- Ti3 W5 [Im-3m, #229]: DFT-PBEsol (remark: without LO-TO splitting) top optical phonon 288 cm-1
- Al3 Cu2 Rh1 [Cmmm, #65]: DFT-r2SCAN electron-phonon coupling constant λ 0.246, electrons' mean free path at 300 K 19.86 nm
- BaAg2SiS4 [I-42m]: AM05 hole mass (harmonic mean over directions) 0.508 m_e
- CaCrMnP2 [I-4m2], +3% biaxial strain in the (100) plane, other dimensions held: PET-OMat-S (machine-learned potential) lowest optical phonon at the zone centre (negative if imaginary) 139.3 cm⁻¹